Calculations on CoAl thermal ALD with alternating Co2(CO)8 and Al(CH3)3 pulses, Co2(CO)8 first, on CoAl(110) with mixed Al–Co termination (doses: 10 Pa for 2 s then 100 Pa for 10 s, with 5 s purges) with a mean-field microkinetic model on r2SCAN+rVV10//rev-vdW-DF2 (worse than guessing on published processes) (remark: this model missed its lab check; growth from the precursor alone may be false; the model has no sink for the precursor's carbon, so any that stays limits growth; the slab's lower magnetic state isn't used; no growth of CoAl, with solid C favoured; that may be false, as this functional puts deposition too far uphill; not yet steady) yield a net GPC (Al, 400 °C) of 0.00 atoms/nm² and a net GPC (Co, 400 °C) of 0.00 atoms/nm². With a mean-field microkinetic model on rev-vdW-DF2 (worse than guessing on published processes), we obtain for thermal ALD of TiAl on Al-terminated γ-TiAl(110) from TiCl4, then Al(N(CH3)2)3, then H2 (doses: 10 Pa for 2 s then 100 Pa for 10 s then 100 Pa for 10 s, with 5 s purges) (remark: this model missed its lab check; saturation is unsure, as dense layers rebuild the surface; no growth of TiAl, with solid TiC favoured; that may be false, as this functional puts deposition too far uphill; not yet steady) a net GPC (Al, 100 °C) of -0.0062 atoms/nm² and a net GPC (Ti, 100 °C) of 0.0058 atoms/nm².